Computed values

Nb3B4(001)/RuSi(110); r2SCAN+rVV10 with HSE06 band edges (remark: this method failed a lab check: a barrier's change between two metals on one substrate); n-type barrier height 0.43 eV; p-type barrier height 0.26 eV
TaN(11-20) [P-6m2]/ferroelectric orthorhombic HfO2(210) junction; r2SCAN+rVV10 (remark: this method failed a lab check: work of separation); separation work 2.23 J m⁻²